{"formula": "TaRhCu", "sg": "Imm2", "xc": "DFT-r2SCAN", "calculated density [g/cm^3]": 13.41, "ΔE vs. competing phases [meV per atom]": 21, "cohesive energy (E_coh) [eV atom⁻¹]": 6.10, "total DOS at the Fermi energy [per eV per atom]": 0.58}
{"formula": "CoAl(B3O7)(OH)", "sg": "Pna21", "xc": "DFT-r2SCAN", "formation enthalpy [eV atom⁻¹]": -2.27}
{"formula": "sodium beryllate", "sg": "Ibam", "xc": "DFT-r2SCAN", "formation enthalpy [eV atom⁻¹]": -2.08}
{"formula": "Ba2O(O2)", "sg": "P63/mmc", "xc": "DFT-r2SCAN", "magnetization M [μB per atom]": 0.00}
{"formula": "ZrSi3", "sg": "I4/mmm", "xc": "DFT-r2SCAN", "calculated density [g/cm^3]": 4.63, "ΔE vs. competing phases [meV per atom]": 255, "cohesive energy (E_coh) [eV atom⁻¹]": 5.16, "total DOS at the Fermi energy [per eV per atom]": 0.43}
{"formula": "PrZrCl7", "sg": "P-1", "xc": "r²SCAN+rVV10", "formation enthalpy [eV atom⁻¹]": -2.37}
{"formula": "Mn4GeSe2", "sg": "I4/mmm", "xc": "DFT-HSE06", "calculated Eg (direct) [eV]": 1.58}
{"formula": "Ba3YWAs5", "sg": "P-1", "xc": "DFT-HSE06", "formation enthalpy [eV atom⁻¹]": -1.07}